Computed values

gas-phase reaction SnMe2(OMe)2 → SnMe2(OMe) + OMe by a collision-limit estimate on CCSD(T)//PBE0-D3(BJ) (remark: not checked against measurements) -> log10 of the upper limit to the high-pressure-limit rate constant (s⁻¹) at 200 °C -19.2, log10 of the upper limit to the high-pressure-limit rate constant (s⁻¹) at 300 °C -12.4, log10 of the upper limit to the high-pressure-limit rate constant (s⁻¹) at 400 °C -7.7
gas-phase reaction BiH2(NMe2) → BiH2 + NMe2 by a collision-limit estimate on ωB97M-V//PBE0-D3(BJ) (remark: not checked against measurements) -> log10 of the upper limit to the high-pressure-limit rate constant (s⁻¹) at 200 °C 0.9, log10 of the upper limit to the high-pressure-limit rate constant (s⁻¹) at 300 °C 3.9, log10 of the upper limit to the high-pressure-limit rate constant (s⁻¹) at 400 °C 5.9
the gas-phase reaction GaMe2(CH2SiMe3) → GaMe2 + CH2SiMe3 by a collision-limit estimate on ωB97M-V//PBE0-D3(BJ) (remark: not checked against measurements) -> log10 of the upper limit to the high-pressure-limit rate constant (s⁻¹) at 200 °C -16.2, log10 of the upper limit to the high-pressure-limit rate constant (s⁻¹) at 300 °C -9.9, log10 of the upper limit to the high-pressure-limit rate constant (s⁻¹) at 400 °C -5.5
gas-phase reaction [GaMe2(OEt)]2 → 2 GaMe2(OEt) by a collision-limit estimate on PBE0-D3(BJ) (remark: not checked against measurements) -> log10 of the upper limit to the high-pressure-limit rate constant (s⁻¹) at 200 °C 0.3, log10 of the upper limit to the high-pressure-limit rate constant (s⁻¹) at 300 °C 3.8, log10 of the upper limit to the high-pressure-limit rate constant (s⁻¹) at 400 °C 6.2
gas-phase reaction BBr3(NH2Me) → BBr3 + MeNH2 by a collision-limit estimate on PBE0-D3(BJ) (remark: not checked against measurements) -> log10 of the upper limit to the high-pressure-limit rate constant (s⁻¹) at 200 °C 3.0, log10 of the upper limit to the high-pressure-limit rate constant (s⁻¹) at 300 °C 5.7, log10 of the upper limit to the high-pressure-limit rate constant (s⁻¹) at 400 °C 7.6
gas-phase reaction GaBr3(AsH3) → GaBr3 + AsH3 by a collision-limit estimate on ωB97M-V//PBE0-D3(BJ) (remark: not checked against measurements; at the collision or kT/h limit) -> log10 of the upper limit to the high-pressure-limit rate constant (s⁻¹) at 300 °C 13.1, log10 of the upper limit to the high-pressure-limit rate constant (s⁻¹) at 400 °C 13.1
gas-phase reaction AlEt3(thf) → AlEt3 + THF, thf: tetrahydrofuran by a collision-limit estimate on ωB97M-V//PBE0-D3(BJ) (remark: not checked against measurements) -> log10 of the upper limit to the high-pressure-limit rate constant (s⁻¹) at 200 °C 8.0, log10 of the upper limit to the high-pressure-limit rate constant (s⁻¹) at 300 °C 9.9, log10 of the upper limit to the high-pressure-limit rate constant (s⁻¹) at 400 °C 11.2
gas-phase reaction MoOF4 → MoF4 + O by a collision-limit estimate on ωB97M(2)//PBE0-D3(BJ) (remark: not checked against measurements) -> log10 of the upper limit to the high-pressure-limit rate constant (s⁻¹) at 200 °C -47.0, log10 of the upper limit to the high-pressure-limit rate constant (s⁻¹) at 300 °C -35.6, log10 of the upper limit to the high-pressure-limit rate constant (s⁻¹) at 400 °C -27.6
gas-phase reaction IF5 → IF4 + F by a collision-limit estimate on r2SCAN-D4//PBE0-D3(BJ) (remark: not checked against measurements) -> log10 of the upper limit to the high-pressure-limit rate constant (s⁻¹) at 200 °C -23.5, log10 of the upper limit to the high-pressure-limit rate constant (s⁻¹) at 300 °C -16.3, log10 of the upper limit to the high-pressure-limit rate constant (s⁻¹) at 400 °C -11.2
gas-phase reaction PMe2Ph → PMe2 + Ph by a collision-limit estimate on r2SCAN-D4//PBE0-D3(BJ) (remark: not checked against measurements) -> log10 of the upper limit to the high-pressure-limit rate constant (s⁻¹) at 200 °C -16.2, log10 of the upper limit to the high-pressure-limit rate constant (s⁻¹) at 300 °C -10.0, log10 of the upper limit to the high-pressure-limit rate constant (s⁻¹) at 400 °C -5.7
gas-phase reaction BMe2(NHiPr) → BMe2 + NHiPr by a collision-limit estimate on r2SCAN-D4//PBE0-D3(BJ) (remark: not checked against measurements) -> log10 of the upper limit to the high-pressure-limit rate constant (s⁻¹) at 200 °C -35.9, log10 of the upper limit to the high-pressure-limit rate constant (s⁻¹) at 300 °C -26.0, log10 of the upper limit to the high-pressure-limit rate constant (s⁻¹) at 400 °C -19.0
gas-phase reaction B(NH2)(NMe2)2 → B(NMe2)2 + NH2 by a collision-limit estimate on PBE0-D3(BJ) (remark: not checked against measurements) -> log10 of the upper limit to the high-pressure-limit rate constant (s⁻¹) at 200 °C -36.1, log10 of the upper limit to the high-pressure-limit rate constant (s⁻¹) at 300 °C -26.5, log10 of the upper limit to the high-pressure-limit rate constant (s⁻¹) at 400 °C -19.8